| crystal | case | method | remark | Ga 1s binding energy shift without final-state effects, relative to the Ga average in the defect-free film [eV] | initial-state contribution to the Ga 1s binding energy shift, referenced to the same atom with no defect present [eV] |
|---|---|---|---|---|---|
| amorphous gallium-zinc oxide (5:1 Ga:Zn) | Ga atom (bonded to 4 O; 3.88 Å from the defect) at an O vacancy holding one H (charge +1; as H on metal; the missing O was bonded to 3 Ga and 1 Zn; nearest metals Ga at 1.7 Å, Ga at 2.1 Å, Ga at 2.3 Å, Zn at 2.8 Å and Ga at 3.5 Å) | r²SCAN | not checked against measurements; a learned potential made the glass; without the cell's charged background, about 0.2 eV higher per unit of positive charge; with the core hole its sign may differ | 0.28 | 0.09 |